{"formula": "LaPdGaN", "sg": "P4/nmm", "xc": "GGA-PBEsol", "volume [Å3/atom]": 17.1}
{"formula": "NaAgCd2In2S6", "sg": "Pc", "case": "2 + 2 superlattice", "xc": "r²SCAN", "volume [Å3/atom]": 25.6}
{"formula": "Mg4Ru2CuAg", "sg": "P4/mmm", "case": "1 + 1 superlattice", "xc": "HSE", "volume [Å3/atom]": 15.5}
{"formula": "TaPdPtNi", "sg": "P4/mmm", "case": "2 + 2 superlattice", "xc": "EAM (force field)", "remark": "doubtful: it relaxed to a cell whose proportions differ from the given one's by over 8%", "volume [Å3/atom]": 14.6}